First-principles data

Within DFT (PBEsol), randomly distributed substitutional Ta on Ti sites in orthorhombic Si2Ti [Fddd] (Ti-site fraction 19%, overall site fraction 6.2/100) is found to have a minimum Ta–Ta nearest-neighbor distance of 3.17 Å, a d_min(Ta–Ti) of 3.16 Å, a d_min(Ta–Si) of 2.56 Å, a minimum Ti–Ti nearest-neighbor distance of 3.17 Å, a d_min(Ti–Si) of 2.51 Å and a minimum Si–Si nearest-neighbor distance of 2.49 Å.